At the LDA level, Be$_3$Zn$_3$S$_5$Se (P3m1) (remark: doubtful: it includes the strain energy of another functional's geometry) shows a formation energy per atom of -0.93 eV/atom. According to PBEsol, ZrTiNi6 (Cmmm) has an atomic volume of 12.0 A^3/atom. At the r²SCAN level, CaTi$_2$Pt$_2$ (I4/mmm) (in the CaZr$_2$Pt$_2$ lattice) shows a density of states within about 0.2 eV of the Fermi energy of 0.646 states/eV per atom. At the r²SCAN level, Ca$_2$AlBiO$_6$ (I4/m) shows a formation energy per atom of -2.50 eV/atom. According to HSE06+BSE, TlHF$_2$ (R$\bar{3}$m) (uniaxially strained by +1% along [0001], zero transverse strain) has an electron–hole binding energy of the lowest direct excitonic state of 1.048 eV, a spectral position of the lowest-energy bright exciton of 4.532 eV and a refractive index at 589 nm including excitonic effects of 1.812. According to rev-vdW-DF2, TiCuAu (I4mm) has a density of states within about 0.2 eV of the Fermi energy of 0.635 states/eV per atom, a mean Fermi speed of 1.953 10⁵ m/s, a spin polarization near E$_F$ of 13.01 % and a maximum local spin moment of 0.243 μ_B. According to LDA, CdSbSe$_3$ (R$\bar{3}$) (remark: without LO-TO splitting) has a top zone-centre optical mode of 244 cm⁻¹. According to SG4, Y$_6$Zn$_3$AlGa$_2$ (Immm) has an atomic volume of 22.1 A^3/atom. At the rVV10 level, TiMo$_3$Se$_2$Te$_6$ (P3m1) shows a compression modulus of 40 GPa. According to optB86b-vdW, LaYPt$_2$ (Amm2) has a theoretical bandgap of 0.00 eV. At the evGW0@r2SCAN level, SrCaAl2Si2O8F2 (C2) (-1.5% biaxial strain in the (010) plane) shows a theoretical E$_g$ (direct) of 8.544 eV. At the MACE-MPA-0 (machine-learned potential) level, Zr$_3$O (R$\bar{3}$c) shows a formation energy per atom of -1.45 eV/atom. According to PBEsol, TaCrC (P3m1) has a Debye temperature from elastic constants of 516.0 K. At the PET-OMAD-S (machine-learned potential) level, AlB$_2$N$_3$ (P3m1) shows an atomic volume of 7.4 A^3/atom. At the optB88-vdW level, TaHfMo2P4 (Amm2) shows a density of states within about 0.2 eV of the Fermi energy of 0.319 states/eV per atom. At the PBEsol level, NaAlTe$_2$ (I$\bar{4}$2d) (remark: without LO-TO splitting) shows a top zone-centre optical mode of 331 cm⁻¹.